sodium cadmium tin selenide (Na2CdSnSe4) [#12], (010)-plane biaxial strain: -1.5% by DFT-PBEsol → longest Se–X distance (X = first-shell neighbor) 3.025 Å, εzz (z normal to the (010) plane) 0.932 %
Mo3VSe4Te4 [#8], under uniaxial strain of +1% in the [100] direction by r2SCAN+rVV10 → longest Se–X distance (X = first-shell neighbor) 2.543 Å, average transverse strain -0.102 %
Pb2SnSeTe2 [Cm], -0.75% biaxial strain in the (100) plane by DFT (r2SCAN) → longest Se–X distance (X = first-shell neighbor) 3.372 Å, εzz (z normal to the (100) plane) 0.672 %
CdZnSeTe [#6], (001)-plane biaxial strain: +1% by DFT-PBE → longest Se–X distance (X = first-shell neighbor) 2.694 Å, εzz (z normal to the (001) plane) -0.865 %
HfPtSe2Te2 [P2/m], at 2 GPa by r2SCAN+D3(BJ) → longest Se–X distance (X = first-shell neighbor) 2.659 Å, volume strain εV -6.205 %
titanium zirconium tantalum selenide (TiZr2TaSe8) [#12], (100)-plane biaxial strain: +1.5% by PBE+D3(BJ) → longest Se–X distance (X = first-shell neighbor) 2.671 Å, εzz (z normal to the (100) plane) -0.654 %
Cd2ZnS2Se [#44], (010)-plane biaxial strain: -0.8% by DFT-PBE → longest Se–X distance (X = first-shell neighbor) 2.647 Å, εzz (z normal to the (010) plane) 0.715 %
TeSe11 [#5], (001)-plane biaxial strain: -1.2% by PBE+D3(BJ) → longest Se–X distance (X = first-shell neighbor) 2.635 Å, εzz (z normal to the (001) plane) 0.735 %
CdZnSSe [#25], (010)-plane biaxial strain: -1% by DFT-PBE → longest Se–X distance (X = first-shell neighbor) 2.642 Å, εzz (z normal to the (010) plane) 0.881 %
LuScTa2Se8 [Cm], +3% biaxial strain in the (010) plane by DFT-PBE → longest Se–X distance (X = first-shell neighbor) 2.950 Å, εzz (z normal to the (010) plane) -1.806 %
Na3AlCSe [#46], (001)-plane biaxial strain: +2% by DFT-PBEsol → longest Se–X distance (X = first-shell neighbor) 3.264 Å, εzz (z normal to the (001) plane) -1.639 %
MoSeTe [Pm], +1% uniaxial strain along [001] by rev-vdW-DF2 → longest Se–X distance (X = first-shell neighbor) 2.562 Å, average transverse strain -0.064 %
Mo4SSe5Te2 [#6], under uniaxial strain of -1.5% in the [010] direction by PBE+D3(BJ) → longest Se–X distance (X = first-shell neighbor) 2.540 Å, average transverse strain 0.279 %
Mo4S2Se3Te3 [#6], under uniaxial strain of +1.5% in the [100] direction by PBE+D3(BJ) → longest Se–X distance (X = first-shell neighbor) 2.652 Å, average transverse strain -0.459 %
PtSSe [C2/m], -1.6% biaxial strain in the (001) plane by PBE+D3(BJ) → longest Se–X distance (X = first-shell neighbor) 2.517 Å, εzz (z normal to the (001) plane) 0.135 %
TaNSe [#14], under uniaxial strain of -1.6% in the [010] direction by DFT (r2SCAN) → longest Se–X distance (X = first-shell neighbor) 3.484 Å
ordered CdS0.75Se0.25 [#8], at 4 GPa by DFT-PBE → longest Se–X distance (X = first-shell neighbor) 2.612 Å, volume strain εV -6.481 %
marcasite-type iron diselenide, (010)-plane biaxial strain: -1% by DFT-PBE → longest Se–X distance (X = first-shell neighbor) 2.575 Å, εzz (z normal to the (010) plane) 0.307 %
Mg3Zn5S4Se4 [#6], under uniaxial strain of -0.75% in the [010] direction by DFT-PBEsol → longest Se–X distance (X = first-shell neighbor) 2.553 Å, average transverse strain 0.236 %
PbSnSSe [#38], under uniaxial strain of -1% in the [100] direction by r2SCAN+rVV10 → longest Se–X distance (X = first-shell neighbor) 2.995 Å, average transverse strain 0.316 %
rubidium palladium selenide (Rb2Pd3Se4) [#70], (001)-plane biaxial strain: +1.5% by DFT-PBEsol → longest Se–X distance (X = first-shell neighbor) 2.465 Å, εzz (z normal to the (001) plane) -1.566 %
potassium iron selenide (KFeSe2) [#15], (001)-plane biaxial strain: -0.75% by DFT-PBEsol → longest Se–X distance (X = first-shell neighbor) 2.315 Å, εzz (z normal to the (001) plane) 0.226 %
NbW3Se8 [Pmm2], -2% biaxial strain in the (010) plane by PBE+D3(BJ) → longest Se–X distance (X = first-shell neighbor) 2.567 Å, εzz (z normal to the (010) plane) 0.797 %
ordered Hf0.5Zr0.5Se2 [#12], under uniaxial strain of -2% in the [100] direction by PBE+D3(BJ) → longest Se–X distance (X = first-shell neighbor) 2.684 Å, average transverse strain 0.423 %
niobium tungsten molybdenum selenide (NbW2MoSe8) [#25], under uniaxial strain of +1.5% in the [001] direction by PBE+D3(BJ) → longest Se–X distance (X = first-shell neighbor) 2.594 Å, average transverse strain -0.282 %
HgZn2Se3 [Immm], at 2.5 GPa by DFT-PBEsol → longest Se–X distance (X = first-shell neighbor) 2.818 Å, volume strain εV -2.969 %
Sn3Ge4SeTe6 [Cm], -2% biaxial strain in the (001) plane by DFT (r2SCAN) → longest Se–X distance (X = first-shell neighbor) 3.307 Å, εzz (z normal to the (001) plane) 2.116 %
ordered CdS0.625Se0.375 [#6], under uniaxial strain of +1% in the [001] direction by DFT (LDA) → longest Se–X distance (X = first-shell neighbor) 2.616 Å, average transverse strain -0.373 %
LiSbSe2 [#141], (100)-plane biaxial strain: +1.5% by DFT (r2SCAN) (remark: doubtful) → longest Se–X distance (X = first-shell neighbor) 2.991 Å
zirconium tin selenide (ZrSnSe4) [#65], at 6 GPa by DFT (r2SCAN) → longest Se–X distance (X = first-shell neighbor) 2.681 Å, volume strain εV -7.546 %
orthorhombic stannous selenide [#62], under uniaxial strain of +1.5% in the [100] direction by rev-vdW-DF2 → longest Se–X distance (X = first-shell neighbor) 2.843 Å, average transverse strain -0.232 %
Ta3VSe10 [Amm2], at 1 GPa by DFT (r2SCAN) → longest Se–X distance (X = first-shell neighbor) 2.604 Å, volume strain εV -3.091 %